Simulation summary

vdW-DF2 gives Sc substituting for Ba (6-fold site) in Ba3P2O8 (space group R-3m) (16.7% Sc) (remark: doubtful: the cells may differ in a second way, such as a distortion that only some of them made, so their differences needn't come from the stated change) a largest spin moment on one atom of 0.747 μB. DFT-LDA predicts that CoB₂SnO₆ (space group R-3) has a largest spin moment on one atom of 2.659 μB. GGA-PBEsol gives the (001) surface of MnO2 (space group Fd-3m) (6.0 Å film) (remark: not the ground state) a largest spin moment on one atom of 2.552 μB. HSE gives the (010) surface of CrMnSb₂O₈ (space group Cmmm) (9.9 Å thick layer) (remark: not the ground state) a largest spin moment on one atom of 3.540 μB. TASK predicts that BaTi₂AlO₆ (space group Cm) has a largest spin moment on one atom of 0.838 μB. r²SCAN+rVV10 predicts that RbCrCl₃ (space group P-1) (remark: not the ground state) has a largest spin moment on one atom of 3.582 μB. rSCAN gives Rb₂LiMnH₆ (space group P-3m1) a largest spin moment on one atom of 2.024 μB. r²SCAN gives the (001) surface of NiWO₄ (space group P2₁/c) (5.0 Å thick layer) a largest spin moment on one atom of 1.654 μB. HSE predicts that the (110) surface of M-GdNbO₄ (14.4 Å thick layer) has a largest spin moment on one atom of 6.942 μB. r²SCAN predicts that the (010) surface of MnGa₂O₄ (space group C2/m) (4.5 Å thick layer) (remark: not the ground state) has a largest spin moment on one atom of 4.368 μB. r²SCAN+D3(BJ) gives HfTiBr5I (space group Cm) a largest spin moment on one atom of 1.482 μB. GGA-PBEsol gives the point defect Lu_{Nb} in Cu₃Nb₂O₈ (space group P-1) (1 of 4 replaced) (remark: not the ground state) a largest spin moment on one atom of 0.559 μB. HSE12 predicts that the (001) surface of VOF (space group P4₁2₁2) (4.6 Å thick layer) has a largest spin moment on one atom of 1.654 μB. HSE03 gives the (0001) surface of AmCl₃ (space group P6₃/m) (4.1 Å thick layer) a largest spin moment on one atom of 5.732 μB. HSE gives Re substituting for Os in Y4OsBr4 (space group C2/c) (1 in 4) a largest spin moment on one atom of 0.079 μB. DFT-LDA gives the point defect Ge_{Te} in cubic HgTe (space group F-43m) (1 of 27 replaced) a largest spin moment on one atom of 0.000 μB.